{"formula": "WN (tungsten mononitride)", "sg": "Pm3̄m", "case": "solute Si atoms, chemical potentials bounded by the elemental phases or spontaneous vacancy formation, competing compounds not considered", "xc": "optB86b-vdW on r2SCAN geometries", "remark": "not checked against measurements; this route is in doubt", "Q_int (equilibrium, W-rich, from the most stable site) [eV]": 6.66, "Q_int (equilibrium, N-rich, from the most stable site) [eV]": 6.66}
{"formula": "pristine tungsten (110) substrate", "case": "C atom (in C6H5S; bonded to H and 2 C, and to W of the surface; C-C 1.44 Å, C-surface W 2.53 Å; one of 2 alike) of reacted PhSH (split into C6H5S (on W) and H (on W)), surface coverage 0.88 nm⁻²", "xc": "r2SCAN on r2SCAN+rVV10 geometries", "remark": "other products may be lower", "ground-state partial charge on C from Bader analysis [e]": -0.21, "Bader charge on core-ionised C, counting the hole's positive charge [e]": -1.23, "core-hole-induced increase in the adsorbate's Bader electron count (overestimates CT)": 0.85}
{"formula": "AlF(OH)⁻ + OH channel of dissociative attachment to AlF(OH)₂ in the gas phase", "xc": "B2GP-PLYP-D3(BJ)//ωB97X-D3(BJ)", "remark": "not checked against measurements", "0 K thermochemical limit for the reaction [eV]": 3.88}
{"formula": "amorphous InGaZnO4 (cooled at 270 K/ps)", "case": "In atom (neighbours O at 2.04, 2.08, 2.15, 2.19 and 2.28 Å; nearest metal Ga at 2.93 Å; 3.85 Å from the defect) at interstitial H (charge 0; as H on metal; nearest metals Zn at 1.8 Å, Ga at 2.3 Å, Zn at 2.4 Å, Ga at 2.5 Å and Ga at 3.3 Å)", "xc": "HSE06 on r2SCAN geometries", "remark": "a learned potential made the glass; the structure isn't a minimum in HSE06; this method's Ga and In couplings were 30 to 70% too small in two measured radicals; the isotropic part lacks core polarization; this form is never the stable one in HSE06", "isotropic hyperfine interaction with the indium-115 nucleus [MHz]": 20.6, "¹¹⁵In A-tensor principal value (smallest by absolute value) [MHz]": 19.4, "A_mid(¹¹⁵In) (hyperfine principal value of intermediate magnitude) [MHz]": 19.9, "largest-magnitude principal value of the ¹¹⁵In hyperfine tensor [MHz]": 22.5}
{"formula": "the aqueous oxidation of the Si-Si bond of SiH(SiH3)2-SiH3 (a cluster model of silicon) by H2O2 with HCl", "case": "3 further explicit waters, etchant at 1 mol/L, its parts already together, one-step oxidation", "xc": "LC-ωPBE-D3(BJ)/SMD//B3LYP-D4", "remark": "this method missed its lab check", "Gibbs free energy of the reactant complex relative to the separated reactants at 25 °C [kJ/mol]": 29.6, "Gibbs energy of the transition state relative to the separated reactants (2 Si-O bonds form, Si-Si breaks, O-O breaks and H transfer, 25 °C) [kJ/mol]": 166.5, "ΔG of the product complex vs. separated reactants (25 °C) [kJ/mol]": -448.9}
{"formula": "the gas-phase dissociative ionization e⁻ + Fe(CO)4(OH2) → Fe(CO)4⁺ + H2O + 2 e⁻", "xc": "B2GP-PLYP-D3(BJ)//ωB97X-D3(BJ)", "remark": "not checked against measurements; the double hybrid and the other functionals disagree; a ground state's spin is unsure", "0 K thermochemical limit for the reaction [eV]": 9.09}
{"formula": "gas-phase reaction PCl2(OEt) → PCl2 + OEt", "xc": "a collision-limit estimate on ωB97M(2)//PBE0-D3(BJ)", "remark": "not checked against measurements", "log10 of an upper bound on the high-pressure rate constant in s⁻¹ at 200 °C": -21.2, "log10 of an upper bound on the high-pressure rate constant in s⁻¹ at 300 °C": -14.0, "log10 of an upper bound on the high-pressure rate constant in s⁻¹ at 400 °C": -9.0}
{"formula": "amorphous gallium zinc oxide with an atomic Ga:Zn ratio of 2:1", "case": "Ga atom (bonded to 4 O; 3.41 Å from the defect) at an O vacancy (charge 0; the missing O was bonded to 1 Ga and 2 Zn; nearest metals Zn at 1.3 Å, Ga at 1.8 Å, Zn at 2.8 Å, Ga at 3.0 Å and Zn at 3.1 Å)", "xc": "r2SCAN meta-GGA", "remark": "such values missed their lab check; a learned potential made the glass; includes a lasting rearrangement of the glass", "⁷¹Ga QCC (C_Q) [MHz]": -14.1, "EFG asymmetry parameter η": 0.32}
{"formula": "dissociative electron ionisation of an isolated RuHF molecule into RuH⁺, atomic fluorine and 2 outgoing electrons", "xc": "B2GP-PLYP-D3(BJ)//ωB97X-D3(BJ)", "remark": "not checked against measurements; a ground state's spin is unsure", "0 K thermochemical limit for the reaction [eV]": 12.56}
{"formula": "dissociative ionization of gaseous ZnH(NiPr₂) into Zn(NiPr₂) + H⁺ + 2 e⁻ by electron impact", "xc": "r2SCAN-D4//ωB97X-D3(BJ)", "remark": "not checked against measurements", "0 K thermochemical limit for the reaction [eV]": 17.04}
{"formula": "loss of one H atom from adsorbed Mo(OH)Cl₄ to the Mo(111) surface, leaving MoOCl₄* and H*", "xc": "harmonic transition-state theory on rev-vdW-DF2", "remark": "this method missed its lab check on barriers; only an estimate, as no saddle converged; a reactant or product has no intact minimum; further bonds break past the saddle", "log10(k1/s⁻¹), forward step, T = 200 °C": 0.6, "log10(k1/s⁻¹), forward step, T = 300 °C": 2.7, "log10(k1/s⁻¹), forward step, T = 400 °C": 4.2}
{"formula": "free-standing 2H-MoS₂ monolayer with an Pt interstitial inside the layer", "xc": "HSE06 hybrid DFT", "remark": "the same atoms are lower as another defect; a charge is only barely stable; such values missed their lab check", "(2+/1+) thermodynamic transition level above the valence band edge [eV]": 0.02, "(2+/1+) thermodynamic transition level below the conduction band edge [eV]": 2.20, "ε(+2/+1) − E_vac [eV]": -6.35}
{"formula": "bare Ru(0001)", "case": "reaction Hhfac → hfac* + H* (by O-H scission; Hhfac = hexafluoroacetylacetone (enol)), 1.01 nm² cell, gas at 10 Pa", "xc": "transition-state theory on rev-vdW-DF2//r2SCAN+rVV10", "remark": "this method missed its lab check on sticking probabilities; with estimated vibrations", "log10 of the net rate per site in s⁻¹ at 150 °C, ignoring competing reactions": 4.2, "log10 of the net rate per site in s⁻¹ at 250 °C, ignoring competing reactions": 4.2, "log10 of the net rate per site in s⁻¹ at 350 °C, ignoring competing reactions": 4.2, "log10 of the net rate per site in s⁻¹ at 450 °C, ignoring competing reactions": 4.1}
{"formula": "Rb + Zr system (two neutral atoms in free space)", "case": "pair potential normalized to the Coulomb repulsion of the bare nuclei, lowest electronic state obtained", "xc": "scalar-relativistic r2SCAN", "remark": "not checked against measurements; r2SCAN's free Zr atom has a configuration that isn't the lowest in CCSD(T)", "screening function at r = 3 Å": -5.28e-05}
{"formula": "gaseous CrF3", "xc": "PBE0-D3(BJ)", "dipole moment μ [D]": 0.01, "HOMO level [eV]": -9.14, "calculated ε_LUMO − ε_HOMO [eV]": 5.53, "E_ZPE [kJ/mol]": 16.2, "S° at T = 298 K [J/(mol K)]": 306, "harmonic wavenumber of the most intense infrared absorption [cm-1]": 778}
{"formula": "surface reaction Al(C₂H₅)₂(ads) + IrF₆(ads) → Al(C₂H₅)₂F(ads) + IrF₅(ads) on Al/Ir-terminated IrAl(110)", "xc": "harmonic transition-state theory on optB88-vdW//rev-vdW-DF2", "remark": "the same calculation in rev-vdW-DF2 missed its lab check on barriers; the surface itself rearranges", "200 °C forward rate constant per site at unit coverages, log10(k/s⁻¹)": 12.4, "300 °C forward rate constant per site at unit coverages, log10(k/s⁻¹)": 12.7, "400 °C forward rate constant per site at unit coverages, log10(k/s⁻¹)": 13.0}
{"formula": "hexagonal La2O3", "sg": "P-3m1", "case": "vacancy of O, charge -2, spin 1, on the O site with 4 La at a mean 2.39 Å, about C3v symmetry, nucleus: O with 6 La at 2.64 to 2.84 Å, 5.19 Å from the atom with the most spin, mean of 3 alike", "xc": "HSE06 hybrid DFT", "¹⁷O Fermi contact term [MHz]": 2.27, "oxygen-17 anisotropic hyperfine constant b, defined by A∥ = a + 2b [MHz]": 0.31, "nuclear quadrupole coupling constant of ¹⁷O [MHz]": 0.65, "EFG asymmetry parameter η": 0.08, "Voronoi spin population of the atom [electrons]": -0.007, "Ns↑ − Ns↓ in the atom's PAW sphere [electrons]": -0.001}
{"formula": "the gas-phase dissociative electron attachment e⁻ + HfCl3(NCO) → HfCl2(NCO)⁻ + Cl", "xc": "r2SCAN-D4//ωB97X-D3(BJ)", "remark": "not checked against measurements", "0 K thermochemical limit for the reaction [eV]": 4.16}
{"formula": "FeSi-type rhodium silicide", "xc": "r2SCAN meta-GGA", "remark": "not checked against measurements", "G/A (ballistic) across (001) [×10¹⁵ S/m²]": 0.0954, "G/A (ballistic) across (110) [×10¹⁵ S/m²]": 0.0981, "G/A (ballistic) across (111) [×10¹⁵ S/m²]": 0.0997, "orientation-averaged ballistic conductance per unit area [×10¹⁵ S/m²]": 0.0981}
{"formula": "YNi₄Si", "sg": "Cmmm", "case": "geometry optimized at the r²SCAN level, axis convention c < a < b", "xc": "r2SCAN + Boltzmann transport with a constant relaxation time", "remark": "this method missed its lab check on Hall coefficients for a constant mean free path", "low-field Hall coefficient R0 for H ∥ a at T = 295 K [×10⁻¹⁰ m³/C]": 0.271, "ordinary Hall coefficient for B ∥ b and ωcτ ≪ 1 at 295 K (RH < 0 for electrons) [×10⁻¹⁰ m³/C]": 0.183, "low-field ordinary RH (295 K, H ∥ c) [×10⁻¹⁰ m³/C]": -0.571, "ordinary Hall coefficient R0 in the weak-field limit at 295 K, averaged over directions (negative for electron-like carriers) [×10⁻¹⁰ m³/C]": -0.039}
{"formula": "gas-phase dissociative ionization e⁻ + Si(SiMe3)F2 → SiF2 + SiMe3⁺ + 2 e⁻", "xc": "PBE0-D3(BJ)//ωB97X-D3(BJ)", "remark": "not checked against measurements", "0 K thermochemical limit for the reaction [eV]": 7.79}
{"formula": "thermal ALD of NiSi on Ni/Si-terminated NiSi(111) from Ni(acac)2, then SiH2Cl2", "case": "doses: 10 Pa for 2 s then 100 Pa for 10 s, with 5 s purges, acac: acetylacetonate", "xc": "a mean-field microkinetic model on r2SCAN+rVV10//rev-vdW-DF2 (worse than guessing on published processes)", "remark": "this model missed its lab check; growth from the precursor alone may be false; the model has no sink for the precursor's carbon, so any that stays limits growth; some by-products' volatility is assumed; saturation is unsure, as dense layers rebuild the surface; no growth of NiSi, with solid SiO2 favoured; that may be false, as this functional puts deposition too far uphill", "net Ni GPC at 100 °C [atoms/nm²]": 0.00, "net Si GPC at 100 °C [atoms/nm²]": 0.00}
{"formula": "wurtzite beryllium oxide", "sg": "P6₃mc", "case": "nearest-neighbor V_O–V_Be pair, charge -2, atom: Be with 3 O at 1.69 to 1.71 Å, 1.5 Å from the defect", "xc": "r2SCAN ΔSCF", "remark": "such values missed their lab check, which had only other elements", "Be 1s binding energy shift with respect to the pristine bulk [eV]": -2.05, "Be 1s initial-state CLS vs. defect-free bulk [eV]": -1.16, "final-state term of the Be 1s CLS (referenced to the defect-free bulk) [eV]": -0.89}
{"formula": "amorphous indium gallium zinc oxide with an atomic ratio of In:Ga:Zn = 5:1:3", "case": "Ga atom (bonded to 4 O at 1.84 to 1.88 Å), quenched sample no. 4, free of defects", "xc": "r2SCAN with semicore states", "remark": "such values missed their lab check; a learned potential made the glass", "⁷¹Ga QCC (C_Q) [MHz]": 20.1}